First-principles data

infinite-layer CaFeO<sub>2</sub> (P4/mmm), at the lattice parameters of CaCuO<sub>2</sub> | OFR2 | mean density of states in a window of roughly ±0.2 eV centred on E<sub>F</sub>: 0.434 states/eV per atom | mean carrier speed at the Fermi energy: 3.697 10⁵ m/s | spin polarisation near the Fermi level: -63.01 % | largest local spin magnetic moment μ<sub>spin</sub>: 2.848 μB
rhombohedral TiAlO₃ (R3̄), -0.5% biaxial strain in the (0001) plane | DFT-PBEsol | wavenumber of the lowest-lying optical phonon at the Brillouin zone centre (negative if imaginary): 56.17 1/cm